First-principles data

AlInAs₂ (100) [P4̄m2] [zincblende (110)]/ZnTe (110) [F4̄3m] interface
functional: r²SCAN+rVV10
work of separation: 1.30 J/m²
shortest distance across: 2.42 Å
interface dipole: 0.11 eV

Pa-3 CuS2(100) on Fm-3m NdSb(100)
functional: r²SCAN+rVV10
work of separation: 0.80 J/m²
shortest distance across: 2.49 Å
contact potential: 1.31 eV

AgMg (110)/Sn-terminated Ti₂SnC (0001) interface
functional: r²SCAN+rVV10
work of separation: 1.90 J/m²
work of adhesion (at most twice the metal's surface energy): 1.90 J/m²
contact angle: 42 degrees
spacing: 2.47 Å

Nb (110) [Im3̄m]/ZnSiAs₂ (101) [I4̄2d] interface
functional: r²SCAN+rVV10
remark: this method failed a lab check: work of separation
work of separation: 2.69 J/m²

Pmmn Ag3Sn(100) on P6/mmm CoSn(0001)
functional: r²SCAN+rVV10
work of separation: 2.27 J/m²
shortest distance across: 2.53 Å
contact potential: -0.15 eV

Sc (0001)/Ti-terminated Ti₅Si₃ (0001) interface
functional: r²SCAN+rVV10
work of separation: 2.89 J/m²
work of adhesion (at most twice the metal's surface energy): 2.89 J/m²
contact angle: 22 degrees
spacing: 1.56 Å

Ni (001)/Li₃PO₄ (110) interface
functional: r²SCAN+rVV10
remark: this method failed a lab check: a work of adhesion's change between two substrates
work of separation: 0.67 J/m²
work of adhesion (at most twice the metal's surface energy): 0.67 J/m²
contact angle: 140 degrees

RuAl (110)/MoB₂ (011̄2) interface
functional: r²SCAN+rVV10
work of separation: 3.70 J/m²
work of adhesion (at most twice the metal's surface energy): 3.70 J/m²
contact angle: 68 degrees
spacing: 1.84 Å

AuSn (101̄0) [P6₃/mmc]/AlF₃ (112̄0) [R3̄c] interface
functional: r²SCAN+rVV10
remark: this method failed a lab check: work of separation
work of separation: 0.17 J/m²

YGa₂ (101̄1) [P6/mmm]/Zr (0001) [P6₃/mmc] interface
functional: r²SCAN+rVV10
work of separation: 2.85 J/m²
shortest distance across: 2.80 Å
contact potential: -0.26 eV

Sb₂Te₂Se (0001) [R3̄m]/YOF (0001) [R3̄m] interface
functional: r²SCAN+rVV10
work of separation: 0.24 J/m²
shortest distance across: 3.18 Å
interface dipole: 0.05 eV

TaMoN (001) [P4/nmm]/AlSb (100) [F4̄3m] interface
functional: r²SCAN+rVV10
remark: this method failed a lab check: work of separation
work of separation: 1.41 J/m²

In₂O₃ (110) [Ia3̄]/RhF₃ (101̄4) [R3̄c] interface
functional: r²SCAN+rVV10
work of separation: 2.64 J/m²
shortest distance across: 1.92 Å
interface dipole: -2.36 eV

I-42d CuGaSe2(110) on Pnma MoO3(100)
functional: r²SCAN+rVV10
work of separation: 0.42 J/m²
shortest distance across: 1.96 Å
interface dipole: -1.46 eV

P4/mmm FePt(100) on Pnma GaO2H(100)
functional: r²SCAN+rVV10
remark: this method failed a lab check: work of separation
work of separation: 0.85 J/m²

SrPd₂ (111) [Fd3̄m]/ZrIr₃ (111) [Pm3̄m] interface
functional: r²SCAN+rVV10
work of separation: 3.14 J/m²
shortest distance across: 2.68 Å
contact potential: -1.92 eV

GeS (001) [Pnma]/Lu₂WO₆ (001) [P2/c] interface
functional: r²SCAN+rVV10
work of separation: 0.77 J/m²
shortest distance across: 1.77 Å
interface dipole: 0.42 eV

Zr (0001)/SnO (001) interface
functional: r²SCAN+rVV10
remark: this method failed its lab check
work of separation: 1.51 J/m²
work of adhesion (at most twice the metal's surface energy): 1.51 J/m²
contact angle: 103 degrees

I-42d AgInS2(110) on F-43m AlAs(110)
functional: r²SCAN+rVV10
work of separation: 1.60 J/m²
shortest distance across: 2.27 Å
interface dipole: 0.05 eV

HfSi (110) [Pnma]/Cu₂HgGeS₄ (110) [I4̄2m] interface
functional: r²SCAN+rVV10
remark: this method failed a lab check: work of separation
work of separation: 1.80 J/m²

R-3m Bi3Se4(0001) on I4/mcm CoSn2(100)
functional: r²SCAN+rVV10
work of separation: 0.42 J/m²
shortest distance across: 2.86 Å
contact potential: 0.02 eV

BaPdS₂ (110) [Cmcm]/RbSmO₂ (0001) [R3̄m] interface
functional: r²SCAN+rVV10
work of separation: 0.31 J/m²
shortest distance across: 3.10 Å
interface dipole: 1.33 eV

MnAs (101̄0) [P6₃/mmc]/Cu₂CdGeSe₄ (001) [I4̄2m] interface
functional: r²SCAN+rVV10
remark: this method failed a lab check: work of separation
work of separation: 0.59 J/m²

ZnAl₂O₄ (110) [Fd3̄m]/LiAlSi (110) [F4̄3m] interface
functional: r²SCAN+rVV10
work of separation: 1.72 J/m²
shortest distance across: 1.86 Å
interface dipole: 0.30 eV

Na(110) on B-ended TaB2(0001) (aluminium diboride structure)
functional: r²SCAN+rVV10
work of separation: 1.96 J/m²
work of adhesion (at most twice the metal's surface energy): 0.53 J/m²
contact angle: 0 degrees
spacing: 2.13 Å

Cu (001)/TaB (111) interface
functional: r²SCAN+rVV10
work of separation: 3.54 J/m²
work of adhesion (at most twice the metal's surface energy): 3.54 J/m²
contact angle: 41 degrees
spacing: 1.79 Å

GeS (100) [Pnma]/CuInSe₂ (110) [I4̄2d] interface
functional: r²SCAN+rVV10
work of separation: 0.33 J/m²
shortest distance across: 2.81 Å
interface dipole: -0.46 eV

PtCoO₂ (0001) [R3̄m]/InGaZnO₄ (112̄0) [R3m] interface
functional: r²SCAN+rVV10
remark: this method failed a lab check: work of separation
work of separation: 3.08 J/m²

Y (0001)/ZnTiO₃ (101̄4) interface
functional: r²SCAN+rVV10
remark: this method failed its lab check
work of separation: 3.05 J/m²
work of adhesion (at most twice the metal's surface energy): 2.42 J/m²
contact angle: 0 degrees

Au (111)/Sr-terminated SrHfO₃ (010) interface
functional: r²SCAN+rVV10
remark: this method failed a lab check: a work of adhesion's change between two substrates
work of separation: 0.79 J/m²
work of adhesion (at most twice the metal's surface energy): 0.79 J/m²
contact angle: 111 degrees

R3c Ag3AsS3(11-20) on R-3m KErS2(0001)
functional: r²SCAN+rVV10
work of separation: 0.58 J/m²
shortest distance across: 2.52 Å
interface dipole: 2.47 eV

P63/mmc CuScO2(10-10) on Pmc21 InGaN2(010) [wurtzite (10-10)]
functional: r²SCAN+rVV10
work of separation: 1.20 J/m²
shortest distance across: 2.26 Å
interface dipole: 0.29 eV